According to TASK, O_i near the SiO$_2$/4H-SiC(11$\bar{2}$0) interface (1.1 Å into the 4H-SiC from interface 2, bonded to 2 Si at charge 0, bonded to 2 Si at charge -2) (remark: one site in one model; its rebonding leaves an atom further out short of a bond; the defect moves or rebonds away from this site; its depth differs with its charge; the same calculation in HSE06 missed its lab check) has an ε(0/-1) − E$_{VBM}$, 4H-SiC of 1.05 eV.